Simulation summary

Ni₂ZnSn₃Pb (No. 8) by DFT (r2SCAN) → density 8.809 g/cm³, mean distance to the nearest neighbour 2.603 Å, lattice constant a 17.56 Å, lattice constant b 4.316 Å, lattice constant c 7.500 Å, β of the conventional cell 98.21 °
MnAu₇ (No. 12) by DFT (r2SCAN) → density of states within about 0.4 eV of the Fermi level 0.289 states/eV per atom, spin polarisation near the Fermi level -1.95 %, largest spin moment on one atom 4.431 μB
CsVCl₆ (No. 12) by DFT (r2SCAN) → formation energy -1.50 eV/atom
Fe₅Pt₃Pd₂ (No. 123) by DFT-PBEsol → lattice constant a 2.680 Å, lattice constant c 18.56 Å, density 13.42 g/cm³, mean distance to the nearest neighbour 2.651 Å, shortest distance between two atoms 2.650 Å
TiNb₂Ge₂ (No. 127) by DFT-PBEsol → density of states within about 0.4 eV of the Fermi level 0.434 states/eV per atom
RuWO₅ (No. 38) by PET-MAD-S 1.6 (machine-learned potential) → shear modulus (Hill average) 87.51 GPa, Young's modulus (Hill average) 228.5 GPa, Poisson's ratio (Hill average) 0.306, longitudinal speed of sound in a polycrystal 6.828 km/s, transverse speed of sound in a polycrystal 3.612 km/s, elastic Debye temperature 512.5 K
Ti₃Ir (No. 225) by hybrid DFT (HSE06) → density of states within about 0.2 eV of the Fermi level 1.179 states/eV per atom, mean Fermi velocity 3.631 10⁵ m/s
MgNbCo₂ (No. 225), (110) facet, 8.4 Å thin film by DFT (r2SCAN) → density of states within about 0.2 eV of the Fermi level 0.616 states/eV per atom, spin polarisation near the Fermi level 4.38 %, largest spin moment on one atom 1.357 μB